At the r2SCAN-D4//ωB97X-D3(BJ) level, electron-impact ion-pair formation from gas-phase HfFCl3 giving HfFCl2⁺ and Cl⁻ (remark: not checked against measurements) shows a minimum energy thermochemically required for the reaction at 0 K of 9.56 eV. According to PBE0-D3(BJ)//ωB97X-D3(BJ), the electron-induced heterolytic dissociation Mo(CO)2(PH3) → Mo(CO)2⁻ + PH3⁺ in the gas phase (remark: not checked against measurements) has a minimum energy thermochemically required for the reaction at 0 K of 10.40 eV. At the ωB97M-V//ωB97X-D3(BJ) level, the gas-phase dissociative ionization e⁻ + CMe4 → CH2tBu + H⁺ + 2 e⁻ (parent molecule: neopentane) shows a minimum energy thermochemically required for the reaction at 0 K of 17.80 eV. At the ωB97M-V//ωB97X-D3(BJ) level, the gas-phase ion-pair formation e⁻ + AlMe(AsH3) → Al(AsH3)⁺ + CH3⁻ + e⁻ (remark: not checked against measurements) shows a minimum energy thermochemically required for the reaction at 0 K of 8.16 eV.